Calculations on a Eu atom occupying a Hg lattice site in tetragonal MgHgCd2S4 in I-42m (under the most favorable growth conditions for the defect) with r2SCAN+rVV10 with HSE06 band edges yield a defect formation energy at the valence band maximum (q = +1) of 0.20 eV and a defect formation energy at the valence band maximum (q = 0) of 1.05 eV.